Compound, Space group, System, experiment, Functional, Electron affinity χ [eV]
CdF2, P42/mnm, "(110) surface, 18.1 Å film", "CdF2 (fluorite, Fm-3m): electron affinity = 4 eV (single crystal, photoemission yield)", BEEF-vdW, 5.63